Calculated properties

When a two-atom system of uncharged Al and P in free space (zero of energy at infinitely separated atoms, lowest electronic state obtained) is calculated with scalar-relativistic CCSD(T) (remark: not checked against measurements), the interaction energy at a separation of 0.125 Å is 9982.5 eV, the interaction energy at a separation of 0.15 Å is 7345.2 eV, the interaction energy at a separation of 0.2 Å is 4302.2 eV, the interaction energy at a separation of 0.25 Å is 2703.3 eV, the interaction energy at a separation of 0.3 Å is 1806.4 eV and the interaction energy at a separation of 0.35 Å is 1278.0 eV.